At the r2SCAN+rVV10 level, the (100) surface of non-polar orthorhombic (Pbcn) ZrO2 (with water at a chemical potential of -1.0 eV from a free molecule's energy at 0 K, lowest termination found) (remark: this method missed its lab check; the Pbcn crystal isn't quite a minimum) shows a surface energy of 0.96 J/m². At the r2SCAN+rVV10 level, the exposed (011) plane of HfO2 in the polar orthorhombic Pca21 structure (polar axis c, with water at a chemical potential of -1.5 eV from a free molecule's energy at 0 K, lowest termination found, mean of both sides, with H⁺ taken off on the polarization's positive face and H⁺ added on its negative one) (remark: this method missed its lab check) shows a surface energy of 1.72 J/m².